Computed values

surface reaction CH3CCHC(CH2)O* + O* ⟶ CH2CCHC(CH2)O* + OH* on the Mo(110) slab by harmonic transition-state theory on r2SCAN+rVV10//rev-vdW-DF2 (remark: the same calculation in rev-vdW-DF2 missed its lab check on barriers) → log10 of the forward rate constant in s⁻¹ at 200 °C, per site at unit coverages -2.7, log10 of the forward rate constant in s⁻¹ at 300 °C, per site at unit coverages 0.0, log10 of the forward rate constant in s⁻¹ at 400 °C, per site at unit coverages 1.9, 300 °C reverse rate constant per site at unit coverages, log10(k/s⁻¹) 8.2
elementary step CH4* + * → CH3* + H* on Ru(10-11) by harmonic transition-state theory on rev-vdW-DF2 (remark: this method missed its lab check on barriers) → decadic logarithm of the forward rate coefficient in s⁻¹ at 200 °C 6.9, decadic logarithm of the forward rate coefficient in s⁻¹ at 300 °C 7.7, decadic logarithm of the forward rate coefficient in s⁻¹ at 400 °C 8.3, 300 °C reverse rate constant per site at unit coverages, log10(k/s⁻¹) 2.9, log10 of the reactive sticking coefficient at 300 °C -4.0
splitting of CH3N(CH3)CH2CH* into N(CH3)2* and CH2CH* on the CoSi2(111) surface with silicon as the outermost layer by harmonic transition-state theory on optB88-vdW//rev-vdW-DF2 (remark: the same calculation in rev-vdW-DF2 missed its lab check on barriers; no saddle was found on the path) → decadic logarithm of the forward rate coefficient in s⁻¹ at 200 °C 7.7, decadic logarithm of the forward rate coefficient in s⁻¹ at 300 °C 9.2, decadic logarithm of the forward rate coefficient in s⁻¹ at 400 °C 10.3, 300 °C reverse rate constant per site at unit coverages, log10(k/s⁻¹) 9.4
the reaction Ir(acac)(CO)2* → Ir(CO)2* + acac* on Ir(111), acac: acetylacetonate by harmonic transition-state theory on RPBE//rev-vdW-DF2 (remark: a much lower path may exist; DFT didn't follow the whole path) → decadic logarithm of the forward rate coefficient in s⁻¹ at 200 °C -2.7, decadic logarithm of the forward rate coefficient in s⁻¹ at 300 °C -0.1, decadic logarithm of the forward rate coefficient in s⁻¹ at 400 °C 1.8, 300 °C reverse rate constant per site at unit coverages, log10(k/s⁻¹) 4.0, log10 of the reactive sticking coefficient at 300 °C -10.4
elementary step CH2CH* + * → C2H2* + H* on Rh(111) by harmonic transition-state theory on optB88-vdW//rev-vdW-DF2 (remark: the same calculation in rev-vdW-DF2 missed its lab check on barriers) → decadic logarithm of the forward rate coefficient in s⁻¹ at 200 °C 10.8, decadic logarithm of the forward rate coefficient in s⁻¹ at 300 °C 11.2, decadic logarithm of the forward rate coefficient in s⁻¹ at 400 °C 11.5, 300 °C reverse rate constant per site at unit coverages, log10(k/s⁻¹) 7.3
surface reaction CHCHCHCHC* + O* ⟶ CHCHCCHC* + OH* on the Co(0001) slab by harmonic transition-state theory on RPBE//rev-vdW-DF2 → log10 of the forward rate constant in s⁻¹ at 200 °C, per site at unit coverages -0.7, log10 of the forward rate constant in s⁻¹ at 300 °C, per site at unit coverages 1.7, log10 of the forward rate constant in s⁻¹ at 400 °C, per site at unit coverages 3.4, 300 °C reverse rate constant per site at unit coverages, log10(k/s⁻¹) 5.2